Compound  Symmetry  System  Functional  Remark  Result
Cd2SnO4  Pbam  Li atom occupying a Cd lattice site, 1/8 substitution  HSEsol  doubtful: a hybrid seldom loses a moment, so this one has probably kept a false state from its start  theoretical width of the largest electronic gap close to EF 1.733 eV; theoretical ε(lowest unoccupied) − ε(highest occupied) 0.000 eV; M_tot per cell 0.000 μB; largest local magnetic moment (spin contribution) 0.110 μB
CdSnGe2O6(001)  C2/c  d_slab = 7.9 Å  r2SCAN  -  electron affinity χ 3.77 eV
SrMg2Pt  R3m  In atom occupying a Mg lattice site (site 2 of 2), x_In = 25%  HSE06  -  electronic DOS in a window of about ±0.4 eV centered on the Fermi energy 0.454 states/eV per atom
epsilon-Fe5Al8  -  Ru atom occupying a Fe lattice site (13-fold site), 1/10 substitution  PBEsol  -  electronic DOS in a window of about ±0.4 eV centered on the Fermi energy 0.547 states/eV per atom; DOS spin polarization near EF -47.86 %; M_tot per cell 14.18 μB; largest local magnetic moment (spin contribution) 2.041 μB